Calculated properties

crystal & case & functional & remark & adsorption energy before reaction (negative if bound) [eV] & reaction energy (from the separated reactants to the product) [eV] \\
\hline
a-SiO₂ with a free-OH surface coverage of 1.4 groups/nm² & etch step (*O)3Si(OH) + HCl(g) → (*O)2SiCl(OH) + *OH (HCl breaking the Si-O back bond), Si site, reactant r(Si-O) = 1.62, 1.63, 1.65, 1.66 Å, rupture of the 1.66 Å bond, A_cell = 1.45 nm² & RPBE//r2SCAN+rVV10 & not checked against measurements; one patch of a glass that a learned potential made; one site of one small amorphous model; the surface is metastable, as it has a lower form & -0.05 & -0.55 \\